DFT results

Task: estimate the hybrid DFT (HSE06) result for F on S's site beside a vacancy of S in the same plane in free-standing monolayer 2H-MoS2 (remark: not checked against measurements).
Answer: association energy for neutral defects (energy released on pairing) 0.32 eV

Q: What does r2SCAN+rVV10 give for w-Al₀.₆₇Sc₀.₃₃N:B with B at 8.33% of cation sites ((0001) film, -3% biaxial strain, one Al₂₈Sc₁₆B₄N₄₈ SQS) (remark: not checked against measurements)?
A: The ε_11^S (static, ⊥ c) is 10.13 and the static dielectric constant along c at fixed strain is 13.64.

Q: What does r2SCAN with half a core hole give for an O atom (of a hydroxyl; neighbours Ga at 2.09 Å (which has 5 O), Ga at 2.10 Å (5 O), Zn at 2.15 Å (4 O); H at 0.968 Å; 0.97 Å from the defect) at interstitial H (charge +1; as a hydroxyl; nearest metals Ga at 2.4 Å, Ga at 2.5 Å, Ga at 2.5 Å, Ga at 2.6 Å and Zn at 2.8 Å) in a-InGaZnO₄ (low density, 5.24 g/cc) (1 eV broadening applied, energy calibrant: measured ZnO peak) (remark: such values missed their lab check; a learned potential made the glass)?
A: The X-ray absorption onset E_onset at the O K edge (0.25 Mb criterion) is 534.00 eV, the O K-edge XAS intensity-weighted average energy (IWAE, 528–548 eV) is 540.31 eV, the E_peak (O K-edge XAS, peak 1 of 2) is 537.0 eV and the O K-edge XAS peak position (peak 2 of 2) is 542.8 eV.

Q: What does harmonic transition-state theory on optB88-vdW//rev-vdW-DF2 give for POF₃* → PF₂O* + F* on Rh(211) (remark: the same calculation in rev-vdW-DF2 missed its lab check on barriers)?
A: The log₁₀ of the forward rate constant k_f (s⁻¹) at 200 °C is 11.3, the log₁₀ of the forward rate constant k_f (s⁻¹) at 300 °C is 11.6, the log₁₀ of the forward rate constant k_f (s⁻¹) at 400 °C is 11.8, the base-10 logarithm of the per-site reverse rate constant in s⁻¹ at 300 °C and unit coverages is 2.0 and the log10 of the reactive sticking probability at 300 °C is 0.0.

Q: What does RPBE give for a near-interface Ga dangling bond backed by three N, Si₃N₄ on the polar faces of GaN (0.6 Å into the GaN from interface 1, the Ga face, (0001), of GaN against Si3N4, total charge 0, reaction: Ga-H + H′2 → Ga-H′ + HH′) (remark: one path at one site in one model; the H2 is bound to the site; the end is hardly a minimum; not checked against measurements)?
A: The final-state energy relative to the isolated neutral passivated site and gas-phase H₂ is 1.94 eV.

Task: estimate the binary-encounter-Bethe (BEB) theory on Hartree-Fock orbitals with an ωB97M-V threshold result for gaseous [GaF3]2 (name: gallium trifluoride dimer) (remark: not checked against measurements; its ionization threshold is unsure).
Answer: electron-impact ionization rate constant (Maxwellian EEDF, T_e = 2 eV) 1.1e-17 m³/s, electron-impact ionization rate constant (Maxwellian EEDF, T_e = 3 eV) 2.4e-16 m³/s, electron-impact ionization rate constant (Maxwellian EEDF, T_e = 5 eV) 3.4e-15 m³/s and electron-impact ionization rate constant (Maxwellian EEDF, T_e = 10 eV) 3.3e-14 m³/s

Task: estimate the r2SCAN+rVV10 result for the band of the symmetric C-H stretch of CH2 bonded to C and Si (mixed with the symmetric C-H stretch of CH2 bonded to two C; one mode per cell) at the reacting site after the step O-H* + Si(nPr)Cl3 → O-Si(nPr)Cl2* + HCl on amorphous SiO₂ surface with 4.1 OH groups per nm² (1.5 nm² supercell) (remark: not checked against measurements; one small patch, and a learned potential made the glass; the product may have lower forms).
Answer: infrared band strength per cell for out-of-plane polarisation 0.6 km/mol

Q: What does DFT (r2SCAN) give for an O atom (bonded to 1 In and 2 Ga; 3.73 Å from the defect) at interstitial H (charge -1; as H on metal; nearest metals In at 1.8 Å, In at 2.6 Å, In at 3.2 Å, In at 3.4 Å and Ga at 3.4 Å) in amorphous phase of In-Ga-Zn-O with 1:2:1 cation stoichiometry (remark: such values missed their lab check; a learned potential made the glass; usually not the lowest form at this charge)?
A: The ¹⁷O quadrupole coupling C_Q (eQV_zz/h) is 5.91 MHz and the electric-field-gradient (EFG) asymmetry η is 0.07.